Computed values

Compound  Space group  Method  Electron effective mass for density of states calculations [m₀]  Effective density of states at the conduction band edge at 300 K [per cm³]  E_CB2 − E_CB1 [eV]  mh* [m₀]  Hole density-of-states effective mass [m₀]  Effective density of states in the valence band at 300 K [per cm³]
rubidium potassium zinc phosphide RbKZn₂P₂  P-3m1  r2SCAN+rVV10  1.1  3.1e+19  0.78  0.45  1.3  3.6e+19